Pd/Ir(111) slab with an applied strain of −0.8% by RPBE with the computational hydrogen electrode → ORR overpotential 0.646 V
Rh/Ru(0001) with an interlayer of Ir and +1.1% strain on the slab by RPBE with the computational hydrogen electrode → ORR overpotential 1.19 V, hydrogen overvoltage 0.32 V
Cu3Rh-covered rhodium (111) slab strained by −1% by RPBE with the computational hydrogen electrode → ORR overpotential 1.25 V, hydrogen overvoltage 0.24 V